DFT results

crystal	space group	system	functional	remark	result
reaction GeH3(NH2)(g) → GeH2(NH2)(g) + H(g)	-	-	ωB97M-V//ωB97X-D3(BJ)	not checked against measurements	bond cleavage energy at 0 K 3.40 eV
isolated neutral S–Zr diatomic system	-	spin treatment: unrestricted, state: lowest found	scalar-relativistic PBE0	unlike r2SCAN's	2M_S at R = 1.8 Å 0.00
gaseous RhMeF2⁺	-	quartet, cation of: difluoro(methyl)rhodium	ωB97X-D3(BJ)	-	Hirshfeld charge on Rh 1.01 e; Hirshfeld charge on the CH₃ ligand 0.30 e; charge on each fluorine atom by Hirshfeld partitioning -0.15 e; Hirshfeld spin population ρ_spin(Rh) 2.25; Hirshfeld spin on the Me ligand 0.09; Hirshfeld spin population ρ_spin of each F 0.33
O interstitial defect in amorphous In2O3	-	site-averaged, E_F at the CBM, relative to ½O2	hybrid DFT (HSE06)	a learned potential made the glass; not checked against measurements, and a related check on crystals missed	defect formation energy E^f[X^q] for q = 0 0.85 eV; defect formation energy E^f[X^q] for q = -2 -0.03 eV
gaseous CoH2F	-	name: fluorodihydridocobalt	ωB97X-D3(BJ)	a ground state's spin is unsure; a species has a lower, rearranged form	distance between the central Co atom and a coordinating H atom 1.423 Å; Co–F separation 1.700 Å; angle between the Co–F and Co–H bonds 106 deg; angle subtended at Co by two H atoms 80 deg
amorphous In-Ga mixed oxide with a molar In-to-Ga ratio of 1:1	-	In atom (bonded to 5 O at 2.03 to 2.31 Å), quenched structure 4, no defects	DFT (r2SCAN)	such values missed their lab check, which had only other elements; a learned potential made the glass	nuclear quadrupole interaction constant C_Q(¹¹⁵In) -365 MHz; EFG tensor asymmetry 0.46
free monolayer of h-BN	-	one impact of a neutral 75 eV Ar atom, incident along the normal, aimed at a point 0.1 Å from the highest B atom, on a line that passes 0.10 Å from B at the top and 1.38 Å from N at the top, slab at 0 K	DFT (r2SCAN)	not checked against measurements; one trajectory, not a mean	energy of the relaxed post-impact slab and all outgoing species at rest, relative to the initial slab plus the isolated projectile 16.28 eV
otherwise hydrogen-covered silicon (110) face	-	band of the Si-H stretch of SiH bonded to three Si (2 modes per cell) at the reacting site after the step SiH2Cl* → SiH* + HCl(g) (at two bonded surface atoms (Si-SiH2Cl and Si-H)), computational cell 1.3 nm² in area	r2SCAN+rVV10	not checked against measurements; this method's intensities are noisy on Si and Ge, and weak ones by twofold or more; the product may have lower forms	infrared band strength per cell for out-of-plane polarisation 10 km/mol
isolated neutral Sr–Rh diatomic system	-	lowest state found, a positive value means Rh is the positive end of the dipole	scalar-relativistic r2SCAN	-	dipole moment at a separation of 0.7 Å -3.39 D; dipole moment at a separation of 0.8 Å -2.05 D; dipole moment at a separation of 0.9 Å -1.87 D; dipole moment at a separation of 1 Å -2.43 D; dipole moment at a separation of 1.1 Å -3.03 D; dipole moment at a separation of 1.2 Å -3.62 D
H transfer from adsorbed CH3NH2 to the Ni/Si-terminated NiSi(010) surface (unit cell with b < a < c) to give CH2NH2* and H*	-	-	RPBE//rev-vdW-DF2	-	activation energy (E_a) relative to the adsorbed reactant state 1.52 eV; energy of the activated complex relative to the reactant in the gas phase 0.77 eV
PO_ads → O_ads + P_ads on CoSi2(111), Si-terminated	-	-	optB88-vdW//rev-vdW-DF2	not checked against measurements	reaction energy with each species adsorbed separately 0.42 eV
reactant complex of the gas-phase abstraction Ir(EtCp)(chd) + OH → Ir(cyclo[C(CH2CH2)CHCHCHCH])(chd) + H2O	-	doublet; chd: 1,3-cyclohexadiene	ωB97X-D3(BJ)	-	ΔS(298 K, 1 bar) relative to separated reactants -135.7 J/(mol K); Ir···O separation in the additional bonding contact between the reactants 2.07 Å; MBO(Ir–O) for the additional bond between reactants 1 and 2 0.80; Hirshfeld charge of the first reactant fragment 0.28 e; net spin population on the first reactant fragment 0.90
otherwise H-covered GaN(0001), with one In atom in the nearest like top site that isn't bonded to the site	-	reaction NH3(g) + CH3* → NH2* + CH4(g) (exchange with a surface group; the molecule's H atom bonds to the surface group's C atom, and the rest of the molecule stays on the surface) at a surface Ga atom, H on three top atoms in four, a neighbouring Ga bears H, 1.05 nm² cell	RPBE//r2SCAN+rVV10	not checked against measurements	pre-reaction adsorption energy, negative when bound -1.11 eV; reaction energy ΔE, separated reactants → separated products -0.66 eV; energy of reaction from isolated reactants to adsorbed products, before any product desorbs -0.04 eV
InP	P63mc	inversion boundary (IDB* model) with (11-20) boundary plane	PBEsol on r2SCAN geometries	not checked against measurements	fault energy per unit area 200 mJ/m²
Langmuir–Hinshelwood step H2* + I* → HI* + H* on Al/Sc-terminated Al3Sc(111)	-	-	rev-vdW-DF2	this method missed its lab check; a lower path, on which other bonds change too, may exist	activation barrier with respect to the separately adsorbed reactants 1.57 eV
monoclinic HfO2	-	Hf-site Ag (Ag_Hf), overall spin moment 0 μB when the defect charge is -1, 1 μB when it is -2	DD-r2SCAN	-	(−/2−) defect level above the top of the valence band 2.40 eV; (−/2−) defect level below the bottom of the conduction band 4.18 eV
reaction Ru(cyclo[CCHCHCHCH])(Cp)* → Ru(Cp)* + cyclo[CCHCHCHCH]* on Al-terminated RuAl(100)	-	-	r2SCAN+rVV10//rev-vdW-DF2	this method puts whole depositions too far uphill	reaction energy with each species adsorbed separately 0.15 eV
Cu	Fm-3m	Si on Cu's site at the top of the slip by 1/6[11-2] on (111)	RPBE on r2SCAN geometries	not checked against measurements	ΔE_seg (site adjacent to the fault plane, nearest position, negative = segregation favored) -0.053 eV
gaseous AlMe2(CH2SiMe3)⁻	-	doublet, anion of: dimethyl(trimethylsilylmethyl)aluminium	ωB97X-D3(BJ)	the ion is at best metastable	zero point energy (ZPE) 5.661 eV
H interstitial in amorphous In-Zn-O (In:Zn = 1:3)	-	independent structural model 4 with 153 atoms	DFT (r2SCAN)	a learned potential made the glass; not checked against measurements; the RPA puts such levels lower in energy	energy below the CB edge at which the formation energies of the most stable +1 site and the most stable -1 site cross (hydride only for charge -1) -1.15 eV
S substituting for Ir at the metastable form of the coincidence interface of IrAl(110) with O-terminated α-quartz SiO2(0001)	-	one solute atom per 1.27 nm², matched at 10:6 surface cells, rotated by 0°, SiO2 strained by 1.4% and -0.6%	DFT (PBEsol)	the same calculation in r2SCAN missed its lab check; an idealized interface, with no sites tried inside the SiO2; the partner has distorted; the clean interface may be only metastable; the fracture surfaces are metastable; a lower, rearranged form isn't counted; the conductor would break within itself first; the bare oxygen-rich face may have a lower form	Rice-Wang strengthening energy per solute atom (positive = strengthening, negative = embrittling), solute remaining on the IrAl surface -1.27 eV
the gas-phase dissociative electron attachment e⁻ + RuO2(OH)2 → RuO2(OH) + OH⁻	-	-	PBE0-D3(BJ)//ωB97X-D3(BJ)	not checked against measurements	thermochemical onset at 0 K 1.20 eV
wurtzite Al0.67Sc0.33N with O on 6.25% of the anion sites and compensating vacancies on 2.08% of the cation sites	-	stress-free, one quasi-random Al31Sc16N45O3 cell, uniform polarization reversal through the layered hexagonal structure	HSE06 on r2SCAN+rVV10 geometries	-	calculated E_gap (at the transition state) 3.06 eV
H-transfer step from adsorbed CH3CC to the Co(0001) surface, CH3CC* → CH2CC* + H*	-	-	harmonic transition-state theory on rev-vdW-DF2	this method missed its lab check on barriers	log10 of the rate constant of the forward reaction in s⁻¹ at 200 °C 6.5; log10 of the rate constant of the forward reaction in s⁻¹ at 300 °C 7.6; log10 of the rate constant of the forward reaction in s⁻¹ at 400 °C 8.3; log10 k_b (s⁻¹ per site, unit coverages) at 300 °C 8.9